Within rev-vdW-DF2, Al(acac) adsorbed on Al/Sc-terminated Al3Sc(111) (acac: acetylacetonate) is found to have a d_min(Al_ads-Al_surf) of 2.58 Å, a nearest-neighbour Al_ads–Sc_surf distance of 2.98 Å, a nearest-neighbour O_ads–Sc_surf distance of 2.31 Å, a d_max(C-C) within the adsorbate of 1.49 Å, a longest aluminum-oxygen bond length in the adsorbate of 1.90 Å and a longest carbon-oxygen bond length in the adsorbate of 1.32 Å.
Within rev-vdW-DF2, Al(N(CH3)2)Br2/γ-TiAl(110) (Al termination) is found to have a d_min(Al_ads-Al_surf) of 2.77 Å, a nearest-neighbour Al_ads–Ti_surf distance of 2.77 Å, a nearest-neighbour Br_ads–Al_surf distance of 2.55 Å, a nearest-neighbour N_ads–Al_surf distance of 2.01 Å, a longest aluminum-bromine bond length in the adsorbate of 2.57 Å and an internal Al-N bond length of the adsorbate of 1.99 Å.